Computed values

N12 run on InGa₂B₂Sb₅ (space group Cm), neutral Cu interstitial (Cuᵢ), 30-atom supercell, referenced to the pure elements (remark: doubtful: it includes the strain energy of another functional's geometry) finished: defect formation energy = 1.1 eV
GGA-PBEsol run on CuAu-ordered CuInS2 (space group P-4m2), Cr substituting for In, 1 in 8 finished: substitution energy = 0.8 eV
r²SCAN run on Ba2Cd2Se3SO16 (space group P1) finished: density = 4.921 g/cm³, mean distance to the nearest neighbour = 1.779 Å, lattice constant a = 5.129 Å, lattice constant b = 8.135 Å, lattice constant c = 8.894 Å, mean distance from S to its 4 nearest neighbours = 1.481 Å
r²SCAN run on AgInSe2 (space group P3m1), (11-20) surface, 8.6 Å film finished: mean distance to the nearest neighbour = 2.562 Å, distance between the film's outermost nuclei = 7.626 Å, shortest distance between two atoms = 2.475 Å
HSE run on Ti2V10CrMo3 (space group Pmmm) finished: calculated band gap = 0.0 eV
GGA-PBEsol run on Ta2NbCN2 (space group P3m1), (11-20) surface, 8.9 Å film finished: work function = 4.4 eV
r²SCAN run on ZnBi₂O₆ (space group P3̄1m), (101̄1) slab, thickness t = 9.7 Å finished: electron affinity = 7.1 eV
HSE run on ordered Cd₀.₄Zn₀.₆S (space group Cm), Sb incorporated on the S sublattice (Sb_S) (next to 4 Zn), 1 out of 15 (remark: doubtful: the run may have ended in a false, metastable or unconverged electronic or spin state) finished: calculated widest gap near the Fermi level = 1.540 eV, net spin moment of the cell = 0.000 μB, largest spin moment on one atom = 0.000 μB
HSEsol run on Cu₂Al₅ (space group I4/mmm) finished: calculated band gap = 0.0 eV
GGA-PBEsol run on AgSnSb (space group F4̄3m) finished: lowest optical phonon at the zone centre (negative if imaginary) = 72.18 cm⁻¹
GGA-PBEsol run on In2BPAs2 (space group Imm2), (010) surface, 7.8 Å film finished: surface energy = 0.5 J/m²
EV93 run on ordered LiHf₀.₅Ti₀.₅RhPb (space group P4̄m2) finished: median energy of the optical transitions = 2.648 eV
HISS run on PbGe₂Br₆ (space group C2/m), 2D form, layer count 2 finished: calculated smallest direct gap = 3.641 eV, hole mass (harmonic mean over directions) = 2.141 m_e
EAM (force field) run on PtPd₅ (space group P6̄m2), (112̄0) slab, thickness t = 6.8 Å finished: surface energy = 1.9 J/m²
HSE run on YScAsTe (space group R3m), (112̄0) slab, thickness t = 6.0 Å finished: density of states within about 0.2 eV of the Fermi level = 0.468 states/eV per atom
r2SCAN+SOC run on IrO2 (space group P42/mnm), Li substituting for Ir, 1 in 8 (remark: doubtful: it includes the strain energy of another functional's geometry) finished: substitution energy = -1.0 eV
r²SCAN run on Ca₂HfPt₇P₃ (space group F222) finished: density of states within about 0.4 eV of the Fermi level = 0.312 states/eV per atom
GGA-PBEsol run on Zr₂GaC (space group R3m), Ge incorporated on the Ga sublattice (Ge_Ga), 1 out of 7 finished: substitution energy = -0.5 eV
HSE run on BaSnNb₂O₈ (space group C2/m), (1 0 0) slab, thickness t = 9.0 Å finished: electron affinity = 4.1 eV
r²SCAN run on Mg₂Sc₂Pt₃ (space group R3̄m), neutral antisite Sc on the Pt sublattice (Sc_Pt) (14-fold site), 49-atom simulation cell finished: mean outward shift of the defect site's first shell of neighbours = 0.023 Å, largest shift of a host atom = 0.148 Å
LDA run on Fe₅GaP (space group P4/mmm), Co incorporated on the Fe sublattice (Co_Fe) (12-fold site), 1 out of 20 finished: density of states within about 0.4 eV of the Fermi level = 1.018 states/eV per atom, spin polarisation near the Fermi level = -63.62 %, net spin moment of the cell = 38.54 μB, largest spin moment on one atom = 2.259 μB
HSE run on Mg₂Rh₅NiB₂ (space group P4/mbm), neutral antisite Mg on the Ni sublattice (Mg_Ni), 40-atom supercell, referenced to the pure elements (remark: doubtful: it includes the strain energy of another functional's geometry) finished: defect formation energy = -1.1 eV
r²SCAN run on Na₂TlAs (space group P2₁/m), (0 1 0) slab, thickness t = 4.5 Å finished: electron affinity = 2.1 eV
r2SCAN+SOC run on TaS2, Br substituting for S in a sheet, 1 in 24 (remark: doubtful: it includes the strain energy of another functional's geometry) finished: substitution energy = -0.3 eV
GGA-PBEsol run on HfTa₄Ir₅ (space group P4/mmm), (1 1 0) slab, thickness t = 4.1 Å finished: work function = 4.4 eV
r²SCAN run on CrMn3S6 (space group R-3), Pb substituting for Mn (site 2 of 2), 1 in 9 finished: density of states within about 0.4 eV of the Fermi level = 0.367 states/eV per atom, spin polarisation near the Fermi level = 82.12 %, net spin moment of the cell = 22.36 μB, largest spin moment on one atom = 4.236 μB
optB88-vdW run on thortveitite-type Sc2Ge2O7 (space group C2/m), Cr substituting for Ge, 1 in 6 (remark: doubtful: it includes the strain energy of another functional's geometry) finished: substitution energy = -1.3 eV
HSE run on Rh₅PdSe₈ (space group I4̄m2), neutral antisite Se on the Rh sublattice (Se_Rh) (6-fold site), 28-atom supercell, referenced to the pure elements (remark: doubtful: it includes the strain energy of another functional's geometry) finished: defect formation energy = 2.4 eV
r2SCAN+rVV10 run on ZrS3 (space group P21/m), V substituting for Zr, 1 in 8 finished: net spin moment of the cell = 1 μB, largest spin moment on one atom = 1.225 μB
GGA-PBEsol run on AuCuIn (space group I4mm), Zn incorporated on the Cu sublattice (Zn_Cu), 1 out of 9 finished: substitution energy = -0.1 eV
GGA-PBEsol run on In2BiSe (space group C2/m) finished: volume = 27 Å³ per atom
r2SCAN+SOC run on Pd₂AuAgSn₄ (space group P2/m) finished: density of states within about 0.4 eV of the Fermi level = 0.352 states/eV per atom